Calculated properties

Formula & Space group & System & Theory & Remark & Result \\
\hline
alpha-Al2O3 & R-3c & Ru on Al's site, charge -2, spin 1/2, about C1 symmetry, nucleus: O with 4 Al at 1.84 to 2.02 Å, 4.77 Å from the atom with the most spin & r2SCAN on HSE06 geometries & this charge is never the stable one & ¹⁷O quadrupolar coupling constant C_Q 3.38 MHz; Voronoi atomic spin population ρ 0.005 electrons \\
baddeleyite (ZrO2) & - & Mo(Zr), charge +1, spin 1/2, about C1 symmetry, nucleus: O with 1 Mo at 2.09 Å and 3 Zr at 2.19 to 2.34 Å, 2.09 Å from the atom with the most spin & r2SCAN on HSE06 geometries & - & ¹⁷O quadrupolar coupling constant C_Q -2.81 MHz; Voronoi atomic spin population ρ 0.033 electrons \\
monoclinic HfO2 & P21/c & S on O's site next to Ti on Hf's site, charge -1, spin 1/2, on the O site with 3 Hf at a mean 2.08 Å, about C1 symmetry, nucleus: O with 3 Hf at 2.04 to 2.12 Å, 2.97 Å from the atom with the most spin & r2SCAN on HSE06 geometries & - & ¹⁷O quadrupolar coupling constant C_Q 2.51 MHz; Voronoi atomic spin population ρ 0.014 electrons \\
HfZrO4 & Pc & C on O's site next to Sr on Hf's site, polar orthorhombic phase, Hf and Zr in alternate (001) planes, charge +1, spin 1/2, on the O site with 2 Hf and 2 Zr at a mean 2.19 Å, about C1 symmetry, nucleus: O with 1 Hf at 2.06 Å, 2 Zr at 2.11 to 2.26 Å and 1 Sr at 2.45 Å, 2.78 Å from the atom with the most spin & HSE06 & this charge is never the stable one; the sign means little, as η is near 1 & ¹⁷O quadrupolar coupling constant C_Q 1.57 MHz; η 0.94 \\
beta-Ga2O3 & C2/m & Mg on Ga's site next to S on O's site, charge 0, spin 1/2, on the O site with 3 Ga at a mean 1.91 Å and the Ga site with 6 O at a mean 2.00 Å, about C1 symmetry, nucleus: O with 3 Ga at 1.86 to 2.03 Å and 1 Mg at 2.14 Å, 2.98 Å from the atom with the most spin & HSE06 & this charge is never the stable one; the sign means little, as η is near 1 & ¹⁷O quadrupolar coupling constant C_Q 3.15 MHz; η 0.92 \\
α-quartz SiO2 & - & Mg(Si)-Li(i), charge 0, spin 1/2, about C1 symmetry, nucleus: O with 2 Si at 1.60 to 1.63 Å, 2.53 Å from the atom with the most spin & r2SCAN on HSE06 geometries & - & ¹⁷O quadrupolar coupling constant C_Q -4.53 MHz; Voronoi atomic spin population ρ 0.064 electrons \\